PET-MAD-S 1.6 (machine-learned potential) gives monoclinic Ge7Si5 (Pm, No. 6) an E_form of 0.0 eV/atom.

hybrid DFT (HSE06) predicts that monoclinic Al2SSe2 (Cc, No. 9) (+1% uniaxial strain along [001]) has an effective mass of electrons of 0.26 mₑ.

MS-B86bl gives monoclinic Pb5SnSeTe5 (Cm, No. 8) a calculated smallest valence-to-conduction band gap at the same k-point of 0.621 eV.

DFT-PBEsol predicts that tetragonal InAg4Sc5 (P4/mmm, No. 123) (+2.25% biaxial strain in the (001) plane) has an average volume per atom of 20 Å³ per atom.

MACE-MPA-0+D3(BJ) (machine-learned potential) gives triclinic C18H10Cl2O2Se2 (P-1, No. 2) a VRH shear modulus G of 5.44 GPa, a Young's modulus (Voigt–Reuss–Hill average) of 14.83 GPa and a ν (Hill average) of 0.363.

r2SCAN50 predicts that 1T-NiLi2O2 (spins parallel) has a largest on-site spin moment of 1.794 μ_B.

hybrid DFT (HSE06) predicts that triclinic Hg3GeO4 (P1, No. 1) has a calculated smallest valence-to-conduction band gap at the same k-point of 3.346 eV and a median of the energy distribution of optical transitions of 6.504 eV.

DFT-PBEsol gives cubic CdZnAgPd (F-43m, No. 216) (remark: without LO-TO splitting) a top zone-centre optical mode of 170 cm⁻¹.